compound  case  functional  remark  result
a-Al2O3 (7.2 OH/nm²)  reaction O-H* + MoCp2H2 → O-MoH2(C5H5)* + CpH (MoCp2H2 = bis(cyclopentadienyl)dihydridomolybdenum) at a full inhibitor layer of bis(dimethylamino)dimethylsilane (bound by SiMe2(NMe2)2 + H* → SiC4H12N* + C2H7N; 1.8 per nm²), 1.11 nm² supercell  r²SCAN+rVV10  one patch of a glass that a learned potential made; the slab has a lower form  Bader charge of the reacting O atom at the transition state -1.37 e; Bader charge of the reacting H atom at the transition state 0.40 e; Bader charge of the reacting Mo atom at the transition state 1.53 e; Bader charge of the reacting C atom at the transition state -0.18 e
a-HfO2 (6.7 OH/nm²)  reaction O-H* + HfCp(NMe2)3 → O-Hf(C5H5)(NMe2)2* + HNMe2 (HfCp(NMe2)3 = (cyclopentadienyl)tris(dimethylamido)hafnium) at a full inhibitor layer of pivalic acid (bound by tBuCOOH + OH* → C5H9O2* + H2O; 3.3 per nm²), 1.19 nm² supercell  r²SCAN+rVV10  a surface atom is drawn up, over an unknown barrier; an unconfirmed saddle; one patch of a glass that a learned potential made  Bader charge of the reacting O atom at the transition state -1.33 e; Bader charge of the reacting H atom at the transition state 0.60 e; Bader charge of the reacting Hf atom at the transition state 2.39 e; Bader charge of the reacting N atom at the transition state -1.24 e
methylated amorphous SiO2 with 2.8 × 10¹⁴ Si-CH3/cm² and 1.4 × 10¹⁴ OH/cm² (SiOCH model)  reaction Ru(tmm)(CO)3 → Ru(tmm)(CO)2* + CO (Ru(tmm)(CO)3 = tricarbonyl(trimethylenemethane)ruthenium) at a full inhibitor layer of butanoic acid (bound by nPrCOOH + OH* → C4H7O2* + H2O; 0.7 per nm²), 1.45 nm² supercell  r²SCAN+rVV10  an unconfirmed saddle; one patch of a glass that a learned potential made; the slab may have a lower form  Bader charge of the reacting O atom at the transition state -1.67 e; Bader charge of the reacting Ru atom at the transition state 0.87 e; Bader charge of the reacting C atom at the transition state 1.14 e
amorphous Ta2O5 with 4.7 OH per nm²  reaction Ru(tmm)(CO)3 → Ru(tmm)(CO)2* + CO (Ru(tmm)(CO)3 = tricarbonyl(trimethylenemethane)ruthenium) at a full inhibitor layer of acetylacetone (enol) (bound by Hacac + OH* → C5H7O2* + H2O; 3.1 per nm²), less one molecule per cell,, 1.27 nm² cell  r²SCAN+rVV10  an unconfirmed saddle; one patch of a glass that a learned potential made; the slab has a lower form  Bader charge of the reacting O atom at the transition state -1.24 e; Bader charge of the reacting Ru atom at the transition state 0.87 e; Bader charge of the reacting C atom at the transition state 1.19 e